{"compound": "AuCr₄GaS₈", "space_group": "F4̄3m, no. 216", "system": "neutral vacancy on the S sublattice (next to 1 Au and 3 Cr), 28-atom host supercell", "method": "r2SCAN meta-GGA", "remark": "not the ground state", "average nearest-neighbor outward relaxation at the defect site [Å]": 0.159, "greatest distance moved by any host atom [Å]": 0.367}
{"compound": "AlGaGe4Sb2", "space_group": "I-4", "method": "SG4", "cell volume per atom [A^3/atom]": 25.9}
{"compound": "TiAl₅", "space_group": "Cmmm, no. 65", "system": "(100) face, 7.9 Å thick", "method": "HSE06 hybrid DFT", "remark": "doubtful: it includes the strain energy of another functional's geometry", "surface energy γ [J m-2]": 1.38}
{"compound": "Ba₃SrN₂FBr", "space_group": "Pm, no. 6", "method": "SevenNet-0+D3(BJ) (machine-learned potential)", "modulus of rigidity (Hill average) [GPa]": 19.21, "Young's modulus (Voigt–Reuss–Hill average) [GPa]": 50.59, "highest Gamma-point phonon wavenumber of the calculated cell [cm-1]": 347.5, "E_mix (ref. Ba₄N₂FBr and Sr₄N₂FBr, both R3̄m) [meV per atom]": 11.18, "Poisson's ratio (Hill)": 0.317, "longitudinal acoustic velocity (polycrystalline average) [km/s]": 3.707}
{"compound": "CaSbF6", "space_group": "R-3", "system": "(10-10) surface, 8.7 Å film", "method": "HSE06 hybrid DFT", "remark": "doubtful: the cells may differ in a second way, such as a distortion that only some of them made, so their differences needn't come from the stated change", "density of electronic states g(E) within roughly 0.2 eV on either side of the Fermi level [states/eV per atom]": 0.134}
{"compound": "beta-LAH", "measured": "LiAlH4 (P21/c): formation enthalpy = -116.3 kJ/mol, or -0.2009 eV/atom (298.15 K)", "method": "HSE06 hybrid DFT", "heat of formation [eV per atom]": -0.17}
{"compound": "Y₃PdZn₃Si₂", "space_group": "P31m, no. 157", "system": "neutral Pd self-interstitial, 27-atom host supercell", "method": "r2SCAN meta-GGA", "density of electronic states g(E) within roughly 0.4 eV on either side of the Fermi level [states/eV per atom]": 0.390}
{"compound": "HfMo₂O₈ (hafnium molybdate)", "space_group": "P3̄m1, no. 164", "system": "freestanding sheet, 2 ML", "method": "rev-vdW-DF2", "harmonic average of the effective mass of holes over crystal directions [m0]": 4.839}
{"compound": "TaCrN", "space_group": "P31m, no. 157", "system": "(101̄0) face, 8.7 Å thick", "method": "r2SCAN meta-GGA", "remark": "doubtful", "computed E_g [eV]": 0.00}
{"compound": "MgCr2O4", "space_group": "Cmcm", "system": "S substituting for O (next to 3 Cr and 2 Mg), 1 in 24", "method": "r²SCAN+rVV10", "remark": "not the ground state", "net spin magnetization integrated over the cell [Bohr magnetons]": 36, "maximum atom-resolved spin moment [Bohr magnetons]": 2.573}
{"compound": "D024 TiPt₃", "system": "(0001) face, 4.5 Å thick", "method": "HSEsol", "computed E_g [eV]": 0.00}
{"compound": "Nb₃Cr", "space_group": "Fm3̄m, no. 225", "system": "neutral vacancy on the Cr sublattice, 32-atom host supercell", "method": "GGA-PBEsol", "density of electronic states g(E) within roughly 0.4 eV on either side of the Fermi level [states/eV per atom]": 1.210}
{"compound": "Sc₅PtAu₄", "space_group": "P4/mmm, no. 123", "system": "(101) face, 9.9 Å thick", "method": "HSE06 hybrid DFT", "vacuum work function [eV]": 3.62}
{"compound": "Sc3ZrN4", "space_group": "Cmmm", "system": "neutral Zr vacancy, 32-atom cell, from the pure elements", "method": "GGA-PBEsol", "formation enthalpy [eV]": 6.26}
{"compound": "SrGa₂O₄ (strontium gallate)", "space_group": "Ama2, no. 40", "system": "F atom occupying an O lattice site (site 1 of 3), sublattice concentration 1/24", "method": "GGA-PBEsol", "substitution energy [eV]": 0.94}
{"compound": "ordered Mg₀.₅Cd₀.₅Se₀.₂₅Te₀.₇₅", "space_group": "R3m, no. 160", "system": "Hg atom occupying a Cd lattice site (next to 4 Te), sublattice concentration 1/8", "method": "WC", "remark": "doubtful: it includes the strain energy of another functional's geometry", "substitution energy [eV]": 0.35}
{"compound": "Ru₃PtNi₂", "space_group": "Pmma, no. 51", "system": "(100) face, 5.6 Å thick", "method": "SOGGA", "remark": "doubtful: it includes the strain energy of another functional's geometry", "surface energy γ [J m-2]": 2.96}
{"compound": "Mg₅ZnO₆", "space_group": "R3, no. 146", "system": "In atom occupying a Mg lattice site (site 3 of 3), sublattice concentration 1/20", "method": "r2SCAN meta-GGA", "a [Å]": 5.697, "lattice constant c [Å]": 15.41, "mean distance between the dopant and its 4 nearest neighbours [Å]": 2.126, "volumetric strain based on volume per atom [%]": 1.990}
{"compound": "CaCr2B6", "space_group": "Immm", "method": "DFT-LDA", "density of electronic states g(E) within roughly 0.4 eV on either side of the Fermi level [states/eV per atom]": 0.438}
{"compound": "Ba₅Ga₅Si", "space_group": "P6̄m2, no. 187", "system": "neutral Si-on-Ga antisite (4-fold site), 33-atom host supercell", "method": "r2SCAN meta-GGA", "density of electronic states g(E) within roughly 0.4 eV on either side of the Fermi level [states/eV per atom]": 0.344}
{"compound": "CaAgBi", "space_group": "Cmc21", "system": "neutral Ca vacancy, 24-atom cell", "method": "HSE06 hybrid DFT", "computed energy of the lowest unoccupied state relative to the highest occupied state [eV]": 0.000}
{"compound": "In₄NPAs₂", "space_group": "Pmm2, no. 25", "system": "Sn atom occupying an In lattice site (next to 1 N), sublattice concentration 1/16", "method": "r2SCAN meta-GGA", "a [Å]": 4.094, "b [Å]": 8.224, "lattice constant c [Å]": 5.737, "average distance from the impurity site to its closest neighbour [Å]": 2.137, "volumetric strain based on volume per atom [%]": 0.438}
{"compound": "ordered Cd₀.₈Zn₀.₂Te", "space_group": "Cm, no. 8", "system": "(010) face, 9.0 Å thick", "method": "rev-vdW-DF2", "remark": "doubtful: it includes the strain energy of another functional's geometry", "surface energy γ [J m-2]": 0.32}
{"compound": "InAl2BP4", "space_group": "Pm", "system": "neutral In-on-B antisite, 32-atom cell, from the pure elements", "method": "r2SCAN meta-GGA", "formation enthalpy [eV]": -1.67}